Calculated properties

TaMnB4 (tantalum manganese boride) [P6/mmm] was studied in PBEsol, where its lattice parameter a equals 3.045 Å and its length of lattice vector c equals 6.126 Å.

Within r2SCAN, the Mn-Fe-Co compound MnFe9Co2 [P4/mmm] is found to have a lattice parameter a of 4.041 Å and a length of lattice vector c of 8.667 Å.

Within r2SCAN, the Ti-Nb compound Ti3Nb13 [Amm2] is found to have a lattice parameter a of 6.591 Å, a unit-cell edge length b of 9.304 Å and a length of lattice vector c of 9.313 Å.

Within HSE06, a lead-on-calcium substitution (Pb_Ca) in Ca2Ga2O5 (calcium gallium oxide) [Ima2] (1 out of 8) is found to have a lattice parameter a of 14.66 Å, a unit-cell edge length b of 5.600 Å, a length of lattice vector c of 5.394 Å, a mean dopant–neighbour distance over the 7 closest atoms of 2.577 Å and a relative change in mean atomic volume of 1.629 %.